Calculated properties

a-InGaZnO (In:Ga:Zn = 2:1:2), Zn atom (bonded to 4 O; 3.48 Å from the defect) at an O vacancy holding one H (charge +1; as H on metal; the missing O was bonded to 3 In; nearest metals In at 2.1 Å, In at 2.1 Å, In at 2.6 Å, In at 3.3 Å and Zn at 3.5 Å); r²SCAN (remark: such values missed their lab check; a learned potential made the glass); ⁶⁷Zn quadrupole coupling constant (C_Q): 24.0 MHz; asymmetry parameter η of the electric field gradient tensor: 0.81
amorphous InGaZnO4 quenched at 3 K/ps, Zn atom (bonded to 4 O and 1 H; to 5 O without the defect; 1.92 Å from the defect) at interstitial H (charge -1; as H on metal; nearest metals In at 1.9 Å, Zn at 1.9 Å, Zn at 2.5 Å, In at 3.2 Å and In at 3.3 Å); r²SCAN (remark: such values missed their lab check; a learned potential made the glass; usually not the lowest form at this charge; includes a lasting rearrangement of the glass; the sign means little, as η is near 1); ⁶⁷Zn quadrupole coupling constant (C_Q): 16.6 MHz; asymmetry parameter η of the electric field gradient tensor: 0.96
a-InGaZnO (In:Ga:Zn = 1:3:2), Zn atom (bonded to 4 O; 3.17 Å from the defect) at an O vacancy holding one H (charge -1; as H on metal; the missing O was bonded to 2 In, 1 Ga and 1 Zn; nearest metals In at 2.0 Å, In at 2.2 Å, Ga at 2.2 Å, Zn at 2.3 Å and Ga at 3.5 Å); HSE06 on r²SCAN geometries (remark: such values missed their lab check; a learned potential made the glass; metals trap two of the electrons, and in HSE06 such forms are almost never as stable as charge +1); ⁶⁷Zn quadrupole coupling constant (C_Q): 24.1 MHz
In-Zn-O in the amorphous phase (In:Zn at. ratio 1:5), Zn atom (bonded to 5 O; 3.66 Å from the defect) at an O vacancy holding one H (charge -1; as H on metal; the missing O was bonded to 4 Zn; nearest metals Zn at 1.8 Å, Zn at 1.9 Å, Zn at 2.4 Å, Zn at 2.6 Å and Zn at 3.2 Å); r²SCAN (remark: such values missed their lab check; a learned potential made the glass; it may ionize in a larger cell; metals trap two of the electrons, and in HSE06 such forms are almost never as stable as charge +1); ⁶⁷Zn quadrupole coupling constant (C_Q): -12.9 MHz; asymmetry parameter η of the electric field gradient tensor: 0.80
amorphous In-Ga-Zn oxide (In:Ga:Zn = 2:1:1), Zn atom (bonded to 4 O; 2.42 Å from the defect) at interstitial H (charge -1; as H on metal; nearest metals In at 1.8 Å, In at 2.3 Å, Zn at 2.4 Å, Zn at 3.0 Å and Zn at 3.1 Å); r²SCAN (remark: such values missed their lab check; a learned potential made the glass; usually not the lowest form at this charge); ⁶⁷Zn quadrupole coupling constant (C_Q): 17.5 MHz; asymmetry parameter η of the electric field gradient tensor: 0.68
Ga-Zn-O in the amorphous phase (Ga:Zn at. ratio 1:5), Zn atom (bonded to 4 O; 3.44 Å from the defect) at interstitial H (charge -1; as H on metal; nearest metals Zn at 1.6 Å, Zn at 1.7 Å, Zn at 3.2 Å, Zn at 3.2 Å and Zn at 3.2 Å); LAK on r²SCAN geometries (remark: such values missed their lab check; a learned potential made the glass; usually not the lowest form at this charge); ⁶⁷Zn quadrupole coupling constant (C_Q): -14.6 MHz
amorphous Ga-Zn oxide (Ga:Zn = 2:1), Zn atom (bonded to 4 O; 2.83 Å from the defect) at interstitial H (charge +1; as a hydroxyl; nearest metals Zn at 2.3 Å, Ga at 2.4 Å, Zn at 2.6 Å, Zn at 2.8 Å and Ga at 3.1 Å); LAK on r²SCAN geometries (remark: such values missed their lab check; a learned potential made the glass); ⁶⁷Zn quadrupole coupling constant (C_Q): -15.3 MHz
a-InGaZnO (In:Ga:Zn = 2:1:3), Zn atom (bonded to 5 O; 2.99 Å from the defect) at interstitial H (charge -1; as H on metal; nearest metals Zn at 1.6 Å, Zn at 1.9 Å, Zn at 2.1 Å, Zn at 2.3 Å and Zn at 3.0 Å); r²SCAN (remark: such values missed their lab check; a learned potential made the glass; usually not the lowest form at this charge); ⁶⁷Zn quadrupole coupling constant (C_Q): -17.1 MHz; asymmetry parameter η of the electric field gradient tensor: 0.60
a-InGaZnO (In:Ga:Zn = 4:2:3), Zn atom (bonded to 4 O at 1.87 to 2.13 Å), quenched structure 6, no defects; r²SCAN (remark: such values missed their lab check; a learned potential made the glass); ⁶⁷Zn quadrupole coupling constant (C_Q): 35.6 MHz; asymmetry parameter η of the electric field gradient tensor: 0.64
a-InGaZnO (In:Ga:Zn = 1:3:6), Zn atom (bonded to 4 O; 3.58 Å from the defect) at interstitial H (charge -1; as H on metal; nearest metals Zn at 1.7 Å, In at 1.8 Å, In at 2.7 Å, Zn at 3.3 Å and In at 3.4 Å); HSE06 on r²SCAN geometries (remark: such values missed their lab check; a learned potential made the glass; usually not the lowest form at this charge); ⁶⁷Zn quadrupole coupling constant (C_Q): -27.2 MHz
a-InGaZnO (In:Ga:Zn = 4:1:1), Zn atom (bonded to 5 O at 1.94 to 2.34 Å), quenched structure 4, no defects; HSE06 on r²SCAN geometries (remark: such values missed their lab check; a learned potential made the glass); ⁶⁷Zn quadrupole coupling constant (C_Q): 14.1 MHz
Ga-Zn-O in the amorphous phase (Ga:Zn at. ratio 1:2), Zn atom (bonded to 4 O at 1.94 to 2.00 Å), quenched structure 1, no defects; HSE06 on r²SCAN geometries (remark: such values missed their lab check; a learned potential made the glass); ⁶⁷Zn quadrupole coupling constant (C_Q): 16.6 MHz
a-InGaZnO (In:Ga:Zn = 1:1:2), Zn atom (bonded to 4 O; 3.48 Å from the defect) at interstitial H (charge -1; as H on metal; nearest metals Ga at 1.7 Å, In at 1.9 Å, Zn at 2.7 Å, In at 3.1 Å and Zn at 3.2 Å); r²SCAN (remark: such values missed their lab check; a learned potential made the glass; usually not the lowest form at this charge); ⁶⁷Zn quadrupole coupling constant (C_Q): -20.6 MHz; asymmetry parameter η of the electric field gradient tensor: 0.81
amorphous In-Zn oxide (In:Zn = 1:1), Zn atom (bonded to 4 O at 1.92 to 2.03 Å) (the higher in coupling of 2 such), defect-free, quenched sample 3; r²SCAN (remark: such values missed their lab check; a learned potential made the glass); ⁶⁷Zn quadrupole coupling constant (C_Q): 20.2 MHz; asymmetry parameter η of the electric field gradient tensor: 0.60
amorphous In-Ga-Zn oxide (In:Ga:Zn = 3:1:2), Zn atom (bonded to 4 O at 1.91 to 1.99 Å), defect-free, quenched sample 2; HSE06 on r²SCAN geometries (remark: such values missed their lab check; a learned potential made the glass); ⁶⁷Zn quadrupole coupling constant (C_Q): -20.1 MHz
a-InGaZnO (In:Ga:Zn = 1:1:4), Zn atom (bonded to 4 O at 1.90 to 2.03 Å) (the higher in coupling of 2 such), quenched structure 3, no defects; r²SCAN with semicore states (remark: such values missed their lab check; a learned potential made the glass); ⁶⁷Zn quadrupole coupling constant (C_Q): 19.4 MHz
Ga-Zn-O in the amorphous phase (Ga:Zn at. ratio 1:1), Zn atom (neighbours O at 1.92, 1.95 and 1.96 Å; H at 1.63 Å; nearest metal Zn at 2.99 Å; 1.63 Å from the defect) at an O vacancy holding two H (charge +2; as one H on metal and a hydroxyl; the missing O was bonded to 2 Ga and 1 Zn; nearest metals Ga at 1.7 Å, Ga at 2.1 Å, Zn at 2.2 Å, Zn at 3.3 Å and Zn at 3.5 Å); LAK on r²SCAN geometries (remark: such values missed their lab check; a learned potential made the glass); ⁶⁷Zn quadrupole coupling constant (C_Q): 19.7 MHz; asymmetry parameter η of the electric field gradient tensor: 0.70
a-InGaZnO (In:Ga:Zn = 3:1:1), Zn atom (bonded to 4 O at 2.00 to 2.03 Å), quenched structure 2, no defects; LAK on r²SCAN geometries (remark: such values missed their lab check; a learned potential made the glass; the sign means little, as η is near 1); ⁶⁷Zn quadrupole coupling constant (C_Q): 12.7 MHz
In-Zn-O in the amorphous phase (In:Zn at. ratio 1:3), Zn atom (bonded to 4 O; 3.37 Å from the defect) at an O vacancy (charge +2; the missing O was bonded to 1 In and 3 Zn; nearest metals Zn at 2.1 Å, In at 2.2 Å, Zn at 2.3 Å, Zn at 2.4 Å and In at 3.4 Å); LAK on r²SCAN geometries (remark: such values missed their lab check; a learned potential made the glass; includes a lasting rearrangement of the glass); ⁶⁷Zn quadrupole coupling constant (C_Q): -19.8 MHz
a-InGaZnO (In:Ga:Zn = 3:2:1), Zn atom (bonded to 4 O; 3.87 Å from the defect) at an O vacancy holding one H (charge -1; as H on metal; the missing O was bonded to 2 In and 1 Zn; nearest metals In at 2.0 Å, Zn at 2.3 Å, In at 2.5 Å, Ga at 2.8 Å and Ga at 3.4 Å); LAK on r²SCAN geometries (remark: such values missed their lab check; a learned potential made the glass; it may ionize in a larger cell; metals trap two of the electrons, and in HSE06 such forms are almost never as stable as charge +1); ⁶⁷Zn quadrupole coupling constant (C_Q): 24.8 MHz
a-InGaZnO (In:Ga:Zn = 2:3:1), Zn atom (bonded to 4 O; 3.35 Å from the defect) at an O vacancy holding two H (charge +2; as one H on metal and a hydroxyl; the missing O was bonded to 1 In and 2 Ga; nearest metals Ga at 2.0 Å, In at 2.0 Å, Ga at 2.5 Å, Zn at 3.5 Å and Ga at 3.5 Å); LAK on r²SCAN geometries (remark: such values missed their lab check; a learned potential made the glass); ⁶⁷Zn quadrupole coupling constant (C_Q): -21.1 MHz
In-Zn-O in the amorphous phase (In:Zn at. ratio 1:2), Zn atom (bonded to 4 O; 3.80 Å from the defect) at an O vacancy (charge +2; the missing O was bonded to 2 In and 2 Zn; nearest metals In at 2.2 Å, Zn at 2.3 Å, Zn at 2.4 Å, In at 2.6 Å and Zn at 3.4 Å); r²SCAN (remark: such values missed their lab check; a learned potential made the glass; includes a lasting rearrangement of the glass); ⁶⁷Zn quadrupole coupling constant (C_Q): -17.6 MHz; asymmetry parameter η of the electric field gradient tensor: 0.30
a-InGaZnO (In:Ga:Zn = 5:1:6), Zn atom (bonded to 4 O; 3.78 Å from the defect) at an O vacancy holding one H (charge -1; as H on metal; the missing O was bonded to 2 In and 2 Zn; nearest metals Zn at 1.9 Å, In at 2.1 Å, In at 2.1 Å, Zn at 2.5 Å and In at 3.2 Å); HSE06 on r²SCAN geometries (remark: such values missed their lab check; a learned potential made the glass; it may ionize in a larger cell; metals trap two of the electrons, and in HSE06 such forms are almost never as stable as charge +1); ⁶⁷Zn quadrupole coupling constant (C_Q): 23.2 MHz
amorphous Ga-Zn oxide (Ga:Zn = 5:1), Zn atom (bonded to 5 O; to 4 O without the defect; 3.38 Å from the defect) at interstitial H (charge +1; as a hydroxyl; nearest metals Ga at 2.3 Å, Ga at 2.4 Å, Ga at 2.5 Å, Ga at 2.5 Å and Ga at 3.1 Å); HSE06 on r²SCAN geometries (remark: such values missed their lab check; a learned potential made the glass; the sign means little, as η is near 1); ⁶⁷Zn quadrupole coupling constant (C_Q): -19.3 MHz